DFT results

1. NbNiAl in F-43m: DFT-r2SCAN volume 15.8 Å³/atom
2. Cu1 Rb2 Sb1 in Cmcm: HSEsol volume 35.2 Å³/atom
3. Ca2 Fe1 O3 in C2/m: r2SCAN+U volume 12.4 Å³/atom
4. La2ZrTiO6 in P21/c: DFT-r2SCAN volume 13.5 Å³/atom
5. Aurivillius phase Bi2CoO2F4 in I4/mmm: r2SCAN+U+rVV10 volume 13.0 Å³/atom
6. Cr5 Fe3 S12 in P-1: DFT-r2SCAN volume 18.2 Å³/atom
7. Cs3 Cu1 Fe1 O4 in C2/c: DFT-r2SCAN volume 20.6 Å³/atom
8. Ga1 Pt2 Y1 in P6_3/mmc: DFT-PBE volume 19.0 Å³/atom